Calculations on ordered Ta0.5Nb0.5Co2 (Cmc21, no. 36) with r2SCAN (remark: doubtful) yield a ΔE_mix vs. P63/mmc TaCo2 and P63/mmc NbCo2 of 0.913 meV per atom.